Relaxed structures from a DFT study of K on Zn's site in Zn2SnO4 (P4122)

They can include metastable forms and reference structures, such as a clean host or a free molecule. Learned potentials proposed many of the starting structures, and made any amorphous part.

A periodic cell (KO64Sn16Zn31, charge -1), relaxed in r2SCAN with forces of up to 0.14 eV/Å left:
112
Lattice="6.133 6.133 -8.6148 6.133 -6.133 -8.6148 -6.133 6.133 -8.6148" pbc="T T T"
O 6.084 4.58 -23.659
Zn 4.705 6.139 -23.666
O 4.582 3.222 -21.634
O 4.556 6.065 -21.557
O 7.724 3.21 -21.464
Sn 3.068 4.704 -21.533
Zn 6.136 4.773 -21.545
O 2.944 4.578 -19.477
O 6.205 1.578 -19.367
Sn 7.577 3.07 -19.394
O 6.199 4.571 -19.442
O 2.988 1.592 -19.332
O 9.073 1.585 -19.289
O 2.929 7.714 -19.3
Zn 4.577 4.566 -18.312
O 1.769 3.022 -17.362
O 7.616 0.079 -17.292
Sn 3.126 1.431 -17.26
O 7.657 2.936 -17.323
O 1.57 6.198 -17.279
O 1.572 9.033 -17.311
O 4.652 0.08 -17.166
K 0.001 1.288 -17.227
Zn 6.134 1.436 -17.229
Sn 9.14 1.432 -17.199
O 4.568 6.189 -17.178
Sn 3.074 7.567 -17.235
O 4.609 2.935 -17.134
Zn 1.567 4.575 -16.155
Zn 7.689 4.567 -16.145
O 3.195 1.584 -15.168
O 3.21 7.715 -15.163
Zn 4.777 0.002 -15.08
O 6.061 1.579 -15.09
O 9.277 1.593 -15.126
Sn -1.473 3.067 -15.053
Sn 4.688 3.072 -15.063
Zn -1.376 6.13 -15.081
Zn 4.755 6.134 -15.076
O -0.059 7.703 -15.127
Sn -1.432 9.209 -15.083
O 3.225 -1.573 -14.988
O 6.088 -1.568 -15.02
O 9.317 -1.606 -14.964
O -0.064 4.555 -15.035
O 3.205 4.564 -14.983
O 6.066 4.571 -15.017
O -0.165 1.561 -14.815
Zn 1.566 1.573 -13.967
Zn 7.662 1.572 -13.955
Zn 1.559 7.694 -14.004
O 4.557 -2.91 -13.019
O 4.574 -0.053 -12.969
O -1.602 3.238 -12.982
O 4.544 3.21 -12.993
O -1.559 6.078 -12.991
O 4.552 6.072 -12.985
O 7.733 -2.895 -12.857
Sn 3.078 -1.429 -12.926
Zn 6.14 -1.38 -12.917
O 1.581 -0.063 -12.858
O 7.693 -0.054 -12.85
Sn 3.059 4.704 -12.917
Zn -0.006 4.752 -12.926
Zn 6.129 4.773 -12.912
O 1.561 6.079 -12.873
O 1.577 3.222 -12.824
O 7.681 3.224 -12.822
Zn -1.554 1.578 -11.861
Zn -1.528 7.704 -11.887
Zn 4.574 1.562 -11.837
O 2.928 -1.569 -10.859
O -3.184 4.528 -10.876
O 2.909 4.561 -10.854
Sn 7.603 -3.067 -10.786
O 6.198 -1.576 -10.806
Zn 1.379 0 -10.766
Zn 7.511 -0.002 -10.761
Sn 1.425 3.074 -10.761
Sn 7.564 3.078 -10.759
O 0.046 4.565 -10.823
O 6.182 4.581 -10.797
Zn 1.356 6.136 -10.762
O 0.06 1.566 -10.712
O 2.923 1.583 -10.676
O 6.193 1.57 -10.714
Zn 4.566 -1.559 -9.686
Zn -1.574 4.603 -9.677
Zn 4.543 4.551 -9.685
O -4.245 5.991 -8.787
O 1.566 0.058 -8.665
O 1.578 2.93 -8.696
O 4.563 0.063 -8.562
Zn 0 1.372 -8.614
Sn 3.064 1.435 -8.604
Zn 6.132 1.369 -8.614
O 4.367 -3.112 -8.479
O -1.576 2.931 -8.532
O 4.564 2.901 -8.531
O 4.246 5.992 -8.44
Zn 1.575 4.602 -7.55
Zn -4.542 4.551 -7.543
O -0.058 1.567 -6.516
O 3.204 1.58 -6.54
Sn -1.423 3.073 -6.467
O 3.188 -1.554 -6.364
Zn 1.554 1.578 -5.365
Sn 3.065 -1.428 -4.309
O 1.575 -0.067 -4.284
Zn -1.564 1.574 -3.262
O 0.163 1.564 -2.408
Zn 1.426 0.01 -2.177

A periodic cell (KO64Sn16Zn31, charge +1), relaxed in r2SCAN with forces of up to 0.29 eV/Å left:
112
Lattice="6.133 6.133 -8.6148 6.133 -6.133 -8.6148 -6.133 6.133 -8.6148" pbc="T T T"
O 6.023 4.72 -23.734
Zn 4.689 6.247 -23.376
O 4.559 3.236 -21.654
O 7.659 3.248 -21.486
Zn 6.138 4.793 -21.529
O 4.525 6.038 -21.419
O 8.931 1.659 -19.393
Sn 7.485 3.113 -19.404
O 2.97 4.588 -19.442
O 6.171 4.626 -19.426
O 2.869 1.548 -19.332
O 6.139 1.589 -19.336
Sn 1.559 3.138 -19.292
O 2.948 7.668 -19.298
Zn 4.6 4.588 -18.254
O 7.865 0.085 -17.31
Sn 3.209 1.373 -17.26
Sn 9.251 1.564 -17.349
O 1.796 2.987 -17.307
O 7.695 2.955 -17.332
O 1.557 6.184 -17.293
O 1.566 9.018 -17.335
O 4.738 0.044 -17.166
Zn 6.238 1.383 -17.195
O 4.572 6.201 -17.153
Sn 3.064 7.556 -17.224
O 4.631 2.904 -17.148
K 0.194 1.247 -16.781
Zn 1.562 4.602 -16.13
Zn 1.613 10.631 -16.149
O 3.208 1.544 -15.174
O 9.384 1.508 -15.25
O 3.199 7.719 -15.158
Zn 4.791 -0.02 -15.051
O 6.093 1.549 -15.114
Sn 4.705 3.044 -15.076
Zn 4.768 6.117 -15.094
Zn -1.379 6.184 -15.074
O -0.068 7.771 -15.149
Sn -1.428 9.278 -15.116
O 3.234 -1.589 -14.973
O 9.351 -1.495 -14.977
Sn -1.481 3.126 -15.014
O 3.207 4.526 -15.019
O 6.077 4.549 -15.019
O -0.074 4.6 -15.029
O -0.208 1.634 -14.529
Zn 7.702 1.525 -14.003
Zn 1.543 7.709 -14.011
Zn 1.63 1.579 -13.9
O 4.555 -2.955 -13.005
O 4.588 -0.095 -12.952
O 4.527 3.178 -13.016
O -1.639 3.298 -12.955
Sn 3.029 4.683 -12.969
O 4.539 6.031 -13.042
O -1.599 6.118 -13.004
Sn 9.179 -1.465 -12.892
Sn 3.072 -1.45 -12.911
Zn 6.128 -1.431 -12.896
O 7.684 -0.096 -12.855
O 7.728 3.175 -12.877
Zn 6.12 4.721 -12.938
Zn -0.033 4.782 -12.908
O 1.552 6.089 -12.899
O 7.692 -2.977 -12.751
O 1.59 -0.069 -12.848
O 1.558 3.237 -12.828
Zn 4.347 7.646 -11.991
Zn -1.56 7.718 -11.895
Zn 4.572 1.541 -11.849
Zn -1.531 1.63 -11.849
O -3.186 4.504 -10.877
O 6.23 4.458 -10.894
O 2.901 4.566 -10.901
O 6.183 -1.678 -10.775
O 2.911 -1.567 -10.849
Zn 1.394 0.036 -10.766
Zn 7.503 -0.01 -10.763
Sn 7.616 2.998 -10.811
Sn 1.421 3.1 -10.765
O 0.059 4.608 -10.819
Zn 1.36 6.171 -10.794
O 6.195 1.527 -10.727
O 0.066 1.595 -10.708
O 2.93 1.611 -10.679
Zn 4.577 4.412 -9.909
Zn 4.531 -1.51 -9.665
Zn -1.57 4.574 -9.695
O 4.683 6.411 -9.533
O -4.187 5.947 -8.783
O 1.567 0.09 -8.668
O 1.574 2.967 -8.7
O 4.558 0.112 -8.553
Zn -0.004 1.4 -8.623
Zn 6.136 1.396 -8.623
Sn 3.052 1.478 -8.607
O 4.536 2.99 -8.557
O 4.498 -3.092 -8.469
O -1.585 2.925 -8.533
Zn 1.543 -1.535 -7.553
Zn 1.566 4.61 -7.549
O -0.052 1.56 -6.514
O 3.2 1.65 -6.544
Sn -1.42 3.059 -6.471
O 3.159 -1.536 -6.361
O -0.024 4.543 -6.383
Zn 1.555 1.546 -5.383
Sn 3.025 -1.384 -4.299
O 1.509 -0.025 -4.177
Zn 1.369 -0.103 -2.075
O -0.534 1.017 -1.885

A periodic cell (KO64Sn16Zn31, atomic moments summing to 0.9 μB), relaxed in r2SCAN with forces of up to 0.18 eV/Å left:
112
Lattice="6.133 6.133 -8.6148 6.133 -6.133 -8.6148 -6.133 6.133 -8.6148" pbc="T T T"
O 6.063 4.609 -23.692
Zn 4.657 6.149 -23.645
O 4.588 3.228 -21.639
Zn 6.136 4.777 -21.557
O 4.55 6.069 -21.568
O 7.716 3.219 -21.478
Sn 3.065 4.697 -21.525
O 2.937 4.571 -19.471
O 6.191 4.573 -19.45
O 6.2 1.576 -19.361
Sn 7.566 3.075 -19.415
O 2.985 1.595 -19.329
O 9.064 1.585 -19.29
O 2.929 7.717 -19.305
Zn 4.575 4.579 -18.318
O 1.729 3.001 -17.352
O 7.6 0.094 -17.284
Sn 3.125 1.475 -17.261
O 7.629 2.927 -17.325
O 1.568 6.203 -17.286
O 1.574 9.038 -17.314
O 4.662 0.097 -17.184
Zn 6.132 1.454 -17.232
Sn 9.134 1.473 -17.206
O 4.568 6.19 -17.18
Sn 3.074 7.567 -17.239
O 4.632 2.927 -17.14
Zn 1.566 4.585 -16.164
Zn 1.596 10.664 -16.141
O 3.199 1.586 -15.179
O 3.21 7.719 -15.168
Zn 4.767 0.01 -15.066
O 6.063 1.578 -15.104
O 9.277 1.597 -15.139
Sn -1.454 3.072 -15.071
Zn -1.373 6.139 -15.087
Zn 4.755 6.14 -15.08
O -0.061 7.717 -15.133
Sn -1.44 9.215 -15.089
O 3.227 -1.56 -14.992
O 6.078 -1.557 -15.024
O 9.307 -1.602 -14.96
Sn 4.697 3.077 -15.049
O -0.06 4.563 -15.041
O 3.21 4.558 -14.996
O 6.071 4.575 -15.016
O -0.168 1.547 -14.844
Zn 1.555 1.572 -13.971
Zn 7.66 1.571 -13.952
Zn 1.559 7.697 -14.014
O 4.552 -2.908 -13.02
O 4.571 -0.048 -12.967
O -1.597 3.234 -13
O 4.548 3.218 -12.986
O -1.563 6.077 -13.001
O 4.552 6.068 -12.988
O 7.728 -2.897 -12.852
Sn 3.077 -1.424 -12.923
Zn 6.137 -1.373 -12.92
O 1.578 -0.061 -12.865
O 7.695 -0.054 -12.851
Sn 3.052 4.706 -12.93
Zn -0.007 4.756 -12.931
Zn 6.129 4.777 -12.91
O 1.559 6.083 -12.885
O 1.576 3.222 -12.832
O 7.677 3.228 -12.827
Zn -1.557 1.585 -11.864
Zn -1.53 7.702 -11.899
Zn 4.572 1.563 -11.834
O 2.921 -1.575 -10.856
O -3.175 4.531 -10.893
O 2.902 4.572 -10.861
Sn 7.583 -3.063 -10.781
O 6.191 -1.57 -10.812
Zn 1.374 0.005 -10.772
Zn 7.504 0.007 -10.764
Sn 1.421 3.072 -10.77
Sn 7.569 3.081 -10.762
O 0.052 4.574 -10.828
O 6.2 4.608 -10.776
Zn 1.362 6.14 -10.787
O 0.053 1.57 -10.716
O 2.919 1.585 -10.682
O 6.192 1.583 -10.716
Zn 4.565 -1.55 -9.689
Zn 4.533 4.53 -9.713
Zn -1.566 4.591 -9.694
O -4.172 5.963 -8.794
O 1.561 0.059 -8.672
O 1.576 2.94 -8.703
K 6.129 -4.959 -8.625
O 4.563 0.068 -8.566
Zn -0.002 1.377 -8.617
Sn 3.058 1.434 -8.61
Zn 6.131 1.377 -8.617
O 4.399 -3.132 -8.5
O -1.579 2.94 -8.534
O 4.558 2.905 -8.538
O 4.168 5.962 -8.444
Zn 1.552 -1.552 -7.533
Zn 1.565 4.591 -7.541
O -0.056 1.571 -6.519
O 3.202 1.584 -6.545
Sn -1.424 3.072 -6.468
O 3.193 -1.562 -6.384
Zn 1.555 1.585 -5.372
Sn 3.068 -1.437 -4.331
O 1.582 -0.066 -4.287
Zn -1.562 1.572 -3.271
O 0.164 1.546 -2.401
Zn 1.476 0.017 -2.21

A periodic cell (KO64Sn16Zn31, charge -1), relaxed in r2SCAN with forces of up to 0.33 eV/Å left:
112
Lattice="6.133 6.133 -8.6148 6.133 -6.133 -8.6148 -6.133 6.133 -8.6148" pbc="T T T"
Zn 4.689 6.106 -23.722
O 4.554 3.201 -21.631
O 4.56 6.07 -21.588
Zn 6.109 4.693 -21.512
O 7.735 3.119 -21.433
O 2.923 4.566 -19.472
Sn 7.558 3.049 -19.378
O 6.162 4.522 -19.39
O 9.051 1.549 -19.307
O 2.936 1.579 -19.336
O 6.185 1.553 -19.338
O 2.934 7.713 -19.302
Zn 4.56 4.581 -18.299
O 7.688 0.05 -17.285
O 1.602 0.063 -17.296
Sn 3.122 1.438 -17.279
O 1.614 2.927 -17.322
O 7.682 2.911 -17.321
O 1.572 6.191 -17.28
O 1.58 9.063 -17.318
O 4.599 0.041 -17.238
O 10.651 0.031 -17.229
Zn 6.139 1.369 -17.232
Sn 9.18 1.428 -17.243
O 4.6 2.958 -17.19
O 4.566 6.205 -17.178
Sn 3.067 7.573 -17.231
Zn 7.679 4.552 -16.186
Zn 1.562 4.562 -16.143
O -0.319 1.529 -15.361
O 3.462 1.522 -15.297
O 9.247 1.597 -15.184
O 3.213 7.705 -15.167
Zn 4.786 0.012 -15.084
O 6.134 1.585 -15.139
Sn 4.742 3.079 -15.105
O -0.082 4.551 -15.053
Zn -1.368 6.128 -15.089
Zn 4.747 6.141 -15.079
O -0.059 7.694 -15.141
Sn -1.429 9.197 -15.084
O 3.199 -1.597 -14.969
O 6.072 -1.559 -15.02
O 9.336 -1.58 -14.99
O 3.212 4.552 -14.986
O 6.085 4.596 -15.025
O -0.063 10.694 -15.029
K 1.539 1.54 -14.001
Zn 7.689 1.561 -13.988
Zn 1.562 7.691 -14.012
O 4.594 -2.951 -13.007
O 4.555 -0.079 -12.951
O -1.602 3.197 -13.04
O 4.554 3.211 -13.017
O -1.562 6.066 -12.989
O 4.591 6.088 -12.977
Sn 3.088 -1.507 -12.877
Zn 6.134 -1.365 -12.92
Sn 9.198 -1.434 -12.92
O 7.7 -0.06 -12.861
Sn 3.08 4.738 -12.899
Zn 0.007 4.775 -12.921
Zn 6.138 4.756 -12.923
O 1.584 6.128 -12.871
O 7.716 -2.928 -12.838
O 7.702 3.214 -12.836
O 1.525 3.458 -12.707
O 1.533 -0.317 -12.64
Zn -1.54 1.567 -11.856
Zn 4.566 1.562 -11.854
Zn -1.538 7.685 -11.858
Zn 4.565 7.69 -11.825
O -3.205 4.55 -10.864
Sn 7.576 -3.066 -10.764
O 2.97 -1.667 -10.807
O 6.206 -1.564 -10.821
Zn 7.515 0.002 -10.766
Sn 7.571 3.066 -10.773
O 0.041 4.601 -10.769
O 2.958 4.6 -10.813
O 6.205 4.568 -10.825
Zn 1.373 6.141 -10.779
O 6.204 -4.569 -10.716
Zn 1.351 -0.028 -10.719
O 0.064 1.598 -10.705
O 2.93 1.615 -10.681
O 6.195 1.567 -10.718
Sn 1.437 3.12 -10.727
Zn 4.583 -1.556 -9.693
Zn -1.57 4.563 -9.696
Zn 4.58 4.562 -9.702
Zn 6.106 -4.788 -8.667
O 1.569 0.066 -8.671
O 1.582 2.93 -8.672
O 4.466 -3.169 -8.583
O 4.568 0.069 -8.57
Zn -0.003 1.389 -8.617
Sn 3.071 1.442 -8.624
Zn 6.136 1.373 -8.618
O -1.582 2.927 -8.526
O 4.567 2.921 -8.532
Zn -4.567 4.588 -7.535
Zn 1.558 4.589 -7.539
O 3.208 1.581 -6.551
Sn 4.623 -3.049 -6.515
O -0.057 1.575 -6.521
Sn -1.436 3.072 -6.461
O 3.174 -1.543 -6.389
Zn 1.56 1.559 -5.39
Sn 3.068 -1.439 -4.316
O 1.576 -0.055 -4.256
Zn 1.397 -0.007 -2.155

A periodic cell (KO64Sn16Zn31, charge +1), relaxed in r2SCAN with forces of up to 0.29 eV/Å left:
112
Lattice="6.133 6.133 -8.6148 6.133 -6.133 -8.6148 -6.133 6.133 -8.6148" pbc="T T T"
Zn 4.66 6.096 -23.724
O 6.076 4.573 -23.623
O 4.577 3.212 -21.621
O 4.574 6.071 -21.604
Sn 3.067 4.704 -21.53
Zn 6.097 4.653 -21.509
O 7.724 3.126 -21.437
O 2.931 4.564 -19.469
Sn 7.562 3.047 -19.375
O 6.166 4.526 -19.394
O 6.185 1.549 -19.326
O 2.935 1.576 -19.332
O 9.055 1.557 -19.305
O 2.936 7.709 -19.306
Zn 4.562 4.588 -18.293
O 1.587 0.075 -17.294
O 7.688 0.05 -17.291
Sn 3.119 1.434 -17.274
O 1.601 2.913 -17.318
O 7.686 2.92 -17.316
O 1.571 6.187 -17.283
O 1.578 9.068 -17.312
O 4.603 0.037 -17.23
O 10.656 0.034 -17.23
Zn 6.141 1.376 -17.232
Sn 9.177 1.431 -17.244
O 4.599 2.949 -17.186
O 4.569 6.207 -17.173
Zn 0.008 7.507 -17.234
Sn 3.062 7.574 -17.236
Zn 7.673 4.566 -16.176
Zn 1.562 4.568 -16.147
O -0.331 1.507 -15.387
O 3.467 1.504 -15.285
O 6.132 1.58 -15.152
O 9.254 1.592 -15.182
O 3.213 7.706 -15.166
Zn 4.776 0.005 -15.091
Sn 4.738 3.082 -15.099
Zn -1.368 6.128 -15.097
Zn 4.749 6.145 -15.082
O -0.058 7.693 -15.141
Sn -1.423 9.196 -15.084
O 3.199 -1.593 -14.964
O 9.346 -1.566 -14.992
O 6.067 -1.543 -15.019
O -0.078 4.541 -15.041
O 3.208 4.545 -14.986
O 6.082 4.595 -15.016
K 1.521 1.542 -13.996
Zn 7.685 1.563 -13.987
Zn 1.563 7.691 -14.02
O 4.597 -2.953 -13.009
O 4.543 -0.075 -12.961
O -1.588 3.197 -13.043
O 4.544 3.212 -13.01
O -1.542 6.053 -12.983
O 4.596 6.094 -12.98
Sn 3.096 -1.52 -12.877
Zn 6.133 -1.365 -12.918
O 7.7 -0.058 -12.86
Sn 3.088 4.749 -12.908
Zn 0.007 4.772 -12.917
Zn 6.141 4.752 -12.922
O 1.578 6.13 -12.866
O 7.722 -2.923 -12.845
O 7.702 3.212 -12.835
O 1.505 3.481 -12.711
O 1.501 -0.34 -12.631
Zn -1.538 7.679 -11.852
Zn -1.543 1.563 -11.847
Zn 4.577 1.559 -11.848
Zn 4.569 7.692 -11.827
O -3.203 4.553 -10.864
Sn 7.579 -3.058 -10.771
O 2.957 -1.643 -10.805
O 6.205 -1.564 -10.827
Zn 7.518 0.003 -10.762
Sn 7.575 3.06 -10.766
O 0.037 4.607 -10.782
O 2.951 4.599 -10.821
O 6.205 4.567 -10.831
Zn 1.385 6.143 -10.777
O 6.204 -4.574 -10.705
Zn 1.373 -0.031 -10.706
O 0.074 1.586 -10.71
O 2.915 1.6 -10.697
O 6.194 1.565 -10.716
Sn 1.433 3.118 -10.716
Zn 4.586 -1.55 -9.697
Zn -1.574 4.558 -9.695
Zn 4.586 4.561 -9.711
Zn 6.096 -4.759 -8.688
O 1.56 0.067 -8.684
O 1.586 2.931 -8.67
O 4.483 -3.176 -8.586
O 4.567 0.069 -8.57
Zn -0.009 1.402 -8.616
Sn 3.073 1.44 -8.627
O -1.578 2.927 -8.529
O 4.565 2.925 -8.533
Zn -4.566 4.59 -7.537
Zn 1.554 4.59 -7.538
Sn 4.612 -3.041 -6.516
O -0.047 1.575 -6.528
O 3.217 1.579 -6.55
Sn -1.431 3.066 -6.466
O 3.175 -1.538 -6.385
Zn 1.563 1.559 -5.393
Sn 3.065 -1.446 -4.314
O 1.581 -0.053 -4.253
Zn 1.406 -0.015 -2.156

A periodic cell (KO64Sn16Zn31, atomic moments summing to 0.9 μB), relaxed in r2SCAN with forces of up to 0.26 eV/Å left:
112
Lattice="6.133 6.133 -8.6148 6.133 -6.133 -8.6148 -6.133 6.133 -8.6148" pbc="T T T"
Zn 4.674 6.103 -23.724
O 6.074 4.568 -23.631
O 4.572 3.209 -21.629
O 4.573 6.066 -21.596
Zn 6.099 4.66 -21.509
O 7.723 3.126 -21.437
O 2.927 4.566 -19.475
Sn 7.558 3.049 -19.371
O 6.161 4.526 -19.401
O 2.938 1.579 -19.334
O 6.185 1.555 -19.336
O 9.052 1.554 -19.309
O 2.934 7.714 -19.306
Zn 4.558 4.585 -18.298
O 7.691 0.05 -17.287
O 1.592 0.07 -17.295
Sn 3.118 1.437 -17.274
O 1.606 2.923 -17.323
O 7.68 2.92 -17.317
O 1.571 6.192 -17.284
O 1.58 9.066 -17.319
O 4.596 0.039 -17.234
O 10.658 0.042 -17.23
Zn 6.137 1.368 -17.232
Sn 9.172 1.435 -17.247
O 4.597 2.956 -17.191
O 4.569 6.208 -17.181
Sn 3.066 7.572 -17.234
Zn 7.671 4.566 -16.182
Zn 1.565 4.567 -16.149
O -0.315 1.521 -15.384
O 3.452 1.516 -15.284
O 9.259 1.595 -15.186
O 3.212 7.709 -15.167
Zn 4.779 0.012 -15.088
O 6.13 1.584 -15.143
Sn 4.736 3.079 -15.104
O -0.08 4.546 -15.051
Zn -1.369 6.13 -15.101
Zn 4.751 6.145 -15.086
O -0.059 7.696 -15.143
Sn -1.429 9.196 -15.093
O 3.197 -1.596 -14.966
O 6.069 -1.55 -15.02
O 9.343 -1.574 -14.992
O 3.209 4.552 -14.988
O 6.081 4.595 -15.021
K 1.512 1.542 -13.989
Zn 7.686 1.565 -13.993
Zn 1.561 7.692 -14.021
O 4.595 -2.953 -13.009
O 4.544 -0.077 -12.953
O -1.593 3.194 -13.047
O 4.546 3.213 -13.016
O -1.547 6.059 -12.989
O 4.594 6.094 -12.98
Sn 3.096 -1.516 -12.88
Zn 6.134 -1.363 -12.922
Sn 9.197 -1.428 -12.922
O 7.7 -0.057 -12.866
Sn 3.087 4.745 -12.907
Zn 0.006 4.774 -12.921
Zn 6.141 4.758 -12.924
O 1.577 6.13 -12.873
O 7.723 -2.925 -12.842
O 7.704 3.216 -12.841
O 1.511 3.475 -12.714
O 1.509 -0.339 -12.648
Zn -1.544 1.563 -11.852
Zn 4.575 1.565 -11.854
Zn -1.539 7.682 -11.855
Zn 4.569 7.69 -11.827
O -3.202 4.552 -10.868
Sn 7.58 -3.062 -10.77
O 2.961 -1.657 -10.813
O 6.204 -1.565 -10.829
Zn 7.515 0.004 -10.767
Sn 7.572 3.067 -10.775
O 0.038 4.607 -10.779
O 2.957 4.603 -10.819
O 6.206 4.572 -10.829
Zn 1.375 6.146 -10.778
O 6.205 -4.57 -10.715
Zn 1.356 -0.023 -10.714
O 0.07 1.598 -10.716
O 2.922 1.613 -10.695
O 6.195 1.569 -10.72
Sn 1.434 3.124 -10.724
Zn 4.582 -1.555 -9.701
Zn -1.574 4.564 -9.696
Zn 4.586 4.567 -9.71
Zn 6.102 -4.772 -8.689
O 1.567 0.07 -8.678
O 1.586 2.934 -8.675
O 4.476 -3.173 -8.585
O 4.569 0.069 -8.578
Zn -0.005 1.398 -8.62
Sn 3.073 1.442 -8.629
Zn 6.138 1.376 -8.623
O -1.58 2.929 -8.531
O 4.565 2.928 -8.539
Zn -4.566 4.59 -7.539
Zn 1.556 4.59 -7.537
O 3.214 1.58 -6.553
Sn 4.616 -3.039 -6.52
O -0.052 1.578 -6.525
Sn -1.432 3.071 -6.467
O 3.174 -1.537 -6.393
Zn 1.561 1.561 -5.394
Sn 3.069 -1.442 -4.319
O 1.583 -0.053 -4.258
Zn 1.406 -0.008 -2.158
